Computed values

Ni2AgSn [Ama2], (100) surface, 4.4 Å film by DFT-LDA (remark: doubtful: it includes the strain energy of another functional's geometry) → surface energy 1.3 J/m2
AgTi₂ [I4/mmm], (100) surface, 4.4 Å film by DFT-LDA (remark: doubtful: it includes the strain energy of another functional's geometry) → surface energy 2.2 J/m2
Mn3Co3Si2 [R3m], (11-20) surface, 3.9 Å film by r2SCAN meta-GGA → surface energy 1.8 J/m2
InCu₂Sc₂ [P4/mbm], (100) surface, 14.3 Å film by HSE06 hybrid DFT (remark: doubtful: it includes the strain energy of another functional's geometry) → surface energy 1.5 J/m2
BeCN2 [I-4m2], (100) surface, 14.8 Å film by r2SCAN meta-GGA → surface energy 0.5 J/m2
AlRh₂Ta [P4/mmm], (110) surface, 6.1 Å film by r2SCAN meta-GGA → surface energy 2.5 J/m2
Ag₄Au₃ [Immm], (010) surface, 8.2 Å film by MACE-MPA-0 (machine-learned potential) → surface energy 0.8 J/m2
Hf2Nb3C2N3 [C2/m], (100) surface, 4.6 Å film by r2SCAN meta-GGA → surface energy 3.8 J/m2
RhNiCuGa [F-43m], (110) surface, 8.2 Å film by r2SCAN meta-GGA → surface energy 1.9 J/m2
Al₃CuRu₂ [P4/mmm], (101) surface, 11.4 Å film by SOGGA (remark: doubtful: it includes the strain energy of another functional's geometry) → surface energy 2.9 J/m2
Pt₂Rh [I4₁/amd], (001) surface, 11.6 Å film by PET-MAD-S 1.6 (machine-learned potential) → surface energy 2.4 J/m2
MnNb₅ [P4/mmm], (101) surface, 9.1 Å film by DFT (PBEsol) → surface energy 2.7 J/m2
mitrofanovite Pt₃Te₄, (112̄0) surface, 10.0 Å film by MS-B86bl (remark: doubtful: it includes the strain energy of another functional's geometry) → surface energy 0.8 J/m2
IrSbS [Pca2₁], (100) surface, 6.0 Å film by HSE06 hybrid DFT → surface energy 1.2 J/m2
In₂CuAg₂Au₃ [Cm], (010) surface, 4.5 Å film by DFT (PBEsol) → surface energy 0.9 J/m2
Ni₂PdCo₃ [P3m1], (112̄0) surface, 5.1 Å film by EAM (force field) → surface energy 2.0 J/m2
RhPd5 [P4/mmm], (101) surface, 5.3 Å film by DFT (PBEsol) → surface energy 2.1 J/m2
Ga₅PAs₃Sb [Imm2], (010) surface, 4.0 Å film by r2SCAN meta-GGA → surface energy 0.6 J/m2
Cd₂KF₅ [Immm], (100) surface, 8.7 Å film by HSE06 hybrid DFT → surface energy 0.5 J/m2
SnIn₂Ti₅ [I4/mmm], (100) surface, 8.3 Å film by DFT (PBEsol) → surface energy 1.6 J/m2
BaCuCrAs2 [I-4m2], (100) surface, 6.1 Å film by DFT (PBEsol) (remark: doubtful: the cells may differ in a second way, such as a distortion that only some of them made, so their differences needn't come from the stated change) → surface energy 1.0 J/m2
FeMnLaSi₂ [I4̄m2], (100) surface, 4.0 Å film by HSE06 hybrid DFT (remark: doubtful: it includes the strain energy of another functional's geometry) → surface energy 1.5 J/m2
Cu₂SiS₃ [Cmc2₁], (100) surface, 16.2 Å film by HSE06 hybrid DFT → surface energy 0.2 J/m2
SrCaAu2Sn2 [P-3m1], (11-20) surface, 7.2 Å film by HSE12s (remark: doubtful: it includes the strain energy of another functional's geometry) → surface energy 0.9 J/m2
Mo₂VTiN₄ [P6̄m2], (112̄0) surface, 5.6 Å film by HSE06 hybrid DFT (remark: doubtful: it includes the strain energy of another functional's geometry) → surface energy 2.7 J/m2
BaAl2S4 [I422], (100) surface, 7.7 Å film by PBEsol+D3(BJ) (remark: doubtful: it includes the strain energy of another functional's geometry) → surface energy 0.5 J/m2
In3Ga2PAs4 [Cm], (010) surface, 4.2 Å film by HSE06 hybrid DFT → surface energy 0.5 J/m2
YAgCuIn [F-43m], (110) surface, 9.5 Å film by HSE06 hybrid DFT (remark: doubtful: it includes the strain energy of another functional's geometry) → surface energy 1.2 J/m2
SnNi₂BaSb [P4/nmm], (100) surface, 6.8 Å film by DFT (PBEsol) → surface energy 0.9 J/m2
NiAu4 [I4/m], (110) surface, 4.5 Å film by EAM (force field) → surface energy 1.2 J/m2
SnNiSb₂ [P3m1], (112̄0) surface, 4.1 Å film by mBEEF (remark: doubtful: it includes the strain energy of another functional's geometry) → surface energy 0.4 J/m2
Zn₃HgS₄ [P3m1], (112̄0) surface, 3.9 Å film by DFT (PBEsol) → surface energy 0.3 J/m2